Calculated properties

Crystal; Case; Theory; Remark; Result
clean molybdenum (110) surface; "Mo(CO)6 adsorbed on a full inhibitor layer of ethanethiol (bound by EtSH → C2H5S* + ½ H2; 5.9 per nm²), less one molecule per cell,, 1.54 nm² cell, gas at 10 Pa"; transition-state theory on rev-vdW-DF2//r²SCAN+rVV10; "not checked against measurements; with estimated vibrations"; log10 of the equilibrium fractional coverage by the intact molecule, ignoring reactions (250 °C) -12.6
polar Pca2₁ HfO2 containing Ba on 3.12% of cation sites together with compensating O-site vacancies on 1.56% of O sites; (001) film at -3% biaxial strain, one quasi-random Hf31BaO63 cell, single domain, axis 1 the long one and 3 along the polarization as counted from fluorite; DFT-r2SCAN; not checked against measurements; "elastic constant C44 100 GPa; elastic constant C55 103 GPa; elastic constant C66 148 GPa"
solid Ti(C11H19O4)2(NEt2)2 (C11H19O4 has SMILES CC(C)(C)OC(=O)C=C([O-])OC(C)(C)C); molecular crystal, space group P-1, 4 formula units per primitive cell, an ordered model of a disordered crystal; PBE0-D4//rev-vdW-DF2; the same calculation in rev-vdW-DF2 missed its lab check on differences between like compounds; "static sublimation energy (no vibrations) 130.1 kJ/mol; sublimation enthalpy at 298 K (estimated as the static energy minus 2RT) 125.2 kJ/mol; D4 dispersion part of the static sublimation energy 158.0 kJ/mol"
cluster of 5 Ag atoms on a WSe2 monolayer; unreacted with the surface; rev-vdW-DF2; "the same calculation in r2SCAN+rVV10 missed its lab check; the flat form isn't level"; energy of the heaped or upright form less the flat-lying form 0.04 eV